DFT results

- BaAu2Sn intermetallic (R-3m): r2SCAN+SOC theoretical band gap Eg 0.0 eV
- nickel germanide (Ni3Ge2) (Pmma): DFT-HSE06 theoretical band gap Eg 0.0 eV
- GaAlN2 (Pna21), (010) surface, 12.6 Å film: DFT-HSE06 theoretical band gap Eg 3.8 eV
- C1 N1 Nb2 (P63/mmc), (11-20) surface plane, film thickness 4.7 Å: DFT-HSE06 theoretical band gap Eg 0.0 eV
- MoRh4 (I4/m), (110) surface, 4.3 Å film: DFT-HSE06 theoretical band gap Eg 0.0 eV
- As2 Ga5 P2 Sb1 (C2), (100) surface plane, film thickness 13.4 Å: HISS theoretical band gap Eg 1.7 eV
- gold copper aluminum telluride (AuCuAl2Te4) (C2): CAM-B3LYP theoretical band gap Eg 4.3 eV
- RhCo4 (I4/mmm), (001) surface, 8.7 Å film: PBEsol+SOC theoretical band gap Eg 0.0 eV
- Ta3W2Mo intermetallic (P4/mmm), (110) surface plane, film thickness 6.8 Å: SCAN+rVV10 theoretical band gap Eg 0.0 eV
- NiPtBi2 intermetallic (P-3m1), (11-20) surface plane, film thickness 8.5 Å: DFT-HSE06 theoretical band gap Eg 0.0 eV
- MgSc2Se (R-3m), (11-20) surface, 7.2 Å film: vdW-DF2 theoretical band gap Eg 0.0 eV
- Au1 Br4 Cl2 Cu1 Rb2 (I4/mmm), (100) surface plane, film thickness 3.7 Å: HISS theoretical band gap Eg 2.1 eV
- Ga1 N4 P1 Zn2 (I-4), (100) surface plane, film thickness 6.7 Å: DFT-HSE06 (remark: doubtful: the cell's symmetry or starting geometry may have kept it from a lower structure) theoretical band gap Eg 1.2 eV
- Sr2BiF2 (I4/mmm): HSEsol theoretical band gap Eg 0.0 eV
- C3 Lu8 N1 (R-3m): DFT-HSE06 theoretical band gap Eg 0.0 eV
- Zr2Ag3 intermetallic (P4/nmm): WC theoretical band gap Eg 0.0 eV